Calculated properties

formula, case, functional, remark, quadrupole coupling C_Q of ¹⁷O [MHz]
InGaZnO₄ in a low-density amorphous state at 5.53 g/cm³, "O atom (bonded to 1 Ga and 3 Zn; 3.95 Å from the defect) at an O vacancy (charge 0; the missing O was bonded to 1 In, 1 Ga and 1 Zn; nearest metals Ga at 1.5 Å, Zn at 1.7 Å, In at 2.1 Å, Ga at 2.8 Å and Ga at 3.3 Å)", HSE06 on r2SCAN geometries, such values missed their lab check; a learned potential made the glass, -4.05